Computed values

As1 Ga1 (No. 216), ordered alloy with Y on 1 of 8 Ga sites, neutral Ga7YAs8 cell of symmetry F-43m, in tension along [111], other stresses relaxed by r²SCAN -> minimum Ga–As distance at maximum stress among atoms that are neighbors in the unstrained crystal 2.43 Å, max. Ga-As interatomic distance at max. stress (zero-strain neighbor list) 2.96 Å, minimum Y–As distance at maximum stress among atoms that are neighbors in the unstrained crystal 2.74 Å, max. Y-As interatomic distance at max. stress (zero-strain neighbor list) 2.80 Å